compound; case; method; remark; isotropic ¹³⁷Ba hyperfine coupling a [MHz]; anisotropic ¹³⁷Ba hyperfine parameter b (A∥ = a + 2b) [MHz]
m-hafnia; complex of nitrogen incorporated on the oxygen sublattice and barium incorporated on the hafnium sublattice, charge +2, spin 1/2, on the O site with 3 Hf at a mean 2.08 Å, about C1 symmetry, nucleus: Ba with 9 O at 2.32 to 3.16 Å and 1 N at 2.85 Å, part of the defect, 2.85 Å from the atom with the most spin; DD-PBE0 on HSE06 geometries; the isotropic part lacks core polarization; 16.1; 2.38